Calculations on the reaction Zr(CH3O)(MeCp)2(CH3)* → Zr(CH3O)(MeCp)2(CH2)* + H* on Al-terminated D023-ZrAl3(110) with RPBE//rev-vdW-DF2 (remark: the reactant is unbound in this method, so this means little) yield an activation energy from the adsorbed reactant of 0.89 eV.
Calculations on the dissociation of adsorbed CH3OH into CH2OH* and H* on Ru(0001) bearing 1.3 2,4-dimethylpentadienyl per nm² (1.59 nm² cell, dmpd: 2,4-dimethylpentadienyl) with r2SCAN+rVV10//rev-vdW-DF2 (remark: the same calculation in rev-vdW-DF2 missed its lab check on clean surfaces' barriers) yield an activation energy from the adsorbed reactant of 0.68 eV and an Ea,rev (from separately adsorbed products) of 0.88 eV.
With optB88-vdW//rev-vdW-DF2, we obtain for breakdown of RhCl(CO)2* into RhCl(CO)* and CO* on an Rh(211) surface carrying a preadsorbed O layer of 7.5 atoms per nm² (slab area 1.07 × 10⁻¹⁴ cm² per cell) (remark: the same calculation in rev-vdW-DF2 missed its lab check on clean surfaces' barriers; the layer rearranges into a higher form than its reference, and a lower one may exist; the barrier may be too high, as the path starts above the reactants' lowest state) an activation energy from the adsorbed reactant of 0.57 eV.
With RPBE//rev-vdW-DF2, we obtain for the reaction Ni(CH3NC(CH3)NCH2)(Me-amd)* → Ni(Me-amd)* + CH3NC(CH3)NCH2* on Al-terminated Ni2Al3(10-11) (Me-amd: N,N'-dimethylacetamidinate) an activation energy from the adsorbed reactant of 0.57 eV.
Calculations on the reaction Ni(CH2CHCH2)(Cp)* → Ni(CH2CHCH)(Cp)* + H* on Ni/Si-terminated NiSi(111) precovered with 2.6 N(CH3)2 per nm² (1.16 nm² cell) with rev-vdW-DF2 (remark: this method missed its lab check on clean surfaces' barriers; the layer rearranges into a higher form than its reference, and a lower one may exist; the barrier may be too low, as DFT didn't follow the whole path) yield an activation energy from the adsorbed reactant of 1.22 eV.
With RPBE//rev-vdW-DF2, we obtain for the dissociation of Ir(acac)3* into Ir(acac)2* and acac* on Ir(111) with 11.2 preadsorbed Al atoms per nm² (1.61 nm² cell, acac: acetylacetonate) (remark: the surface itself rearranges; the layer rearranges into a higher form than its reference, and a lower one may exist; the search may have missed a lower arrangement of the layer; DFT didn't follow the whole path; the reactant is unbound in this method, so this means little) an activation energy from the adsorbed reactant of 0.33 eV.
With RPBE//rev-vdW-DF2, we obtain for the dissociation Al(CH3)2Cl* → Al(CH3)2* + Cl* on the mixed Al/Ni-terminated NiAl(110) surface precovered with 2.4 dmap per nm² (1.64 nm² cell, dmap: 1-dimethylamino-2-propoxide) (remark: the layer has a lower arrangement that the search missed) an activation energy from the adsorbed reactant of 0.27 eV.
With RPBE//rev-vdW-DF2, we obtain for RuH(PF3)2* → RuH(PF3)* + PF3* on Al/Ru-terminated RuAl(110) an activation energy from the adsorbed reactant of 0.25 eV.
Calculations on AlClI* → AlI* + Cl* on θ-CuAl2(101) (Al/Cu-terminated) with RPBE//rev-vdW-DF2 (remark: the surface itself rearranges) yield an activation energy from the adsorbed reactant of 0.34 eV.
Calculations on the bond-breaking step CH3CH(CH3)OH* → CH3CH(CH3)O* + H* on fluorine-precovered molybdenum (110), 10.7 F nm⁻² (slab area 1.12 × 10⁻¹⁴ cm² per cell) with rev-vdW-DF2 (remark: this method missed its lab check on clean surfaces' barriers; the layer has a lower arrangement that the search missed; the barrier may be too high, as the path starts above the reactants' lowest state) yield an activation energy from the adsorbed reactant of 0.82 eV and a ΔETS relative to the clean surface (gas-phase reference for both) of 0.08 eV.
Calculations on *HfH(NH)F → *Hf(NH)F + *H on the Hf/N-terminated HfN(100) facet with RPBE//rev-vdW-DF2 yield an activation energy from the adsorbed reactant of 1.07 eV.
Calculations on the reaction Sc(acac)3* → Sc(CH3C(O)CHC(CH2)O)(acac)2* + H* on Al/Sc-terminated Al3Sc(111) precovered with 4.9 CH3 per nm² (2.03 nm² cell, acac: acetylacetonate) with RPBE//rev-vdW-DF2 (remark: the reactant is unbound in this method, so this means little) yield an activation energy from the adsorbed reactant of 1.22 eV.
With RPBE//rev-vdW-DF2, we obtain for the reaction Al(CH3)2ClI* → Al(CH3)2I* + Cl* on Al/Cu-terminated η2-CuAl(001) (axes b < c < a) an activation energy from the adsorbed reactant of 0.69 eV.